Computed values

With hybrid DFT (HSE06), we obtain for Cu2LuLaO2S2 [P4mm, no. 99] an E_f of -2.17 eV/atom. With SevenNet-0 (machine-learned potential), we obtain for Hf2CSn MAX phase an E_f of -0.82 eV/atom. With DFT-PBEsol, we obtain for TaLiO2 [P63/mmc, no. 194] an E_f of -2.47 eV/atom. With MACE-MPA-0 (machine-learned potential), we obtain for Cd3BeSTe3 [P3m1, no. 156] an E_f of -0.32 eV/atom.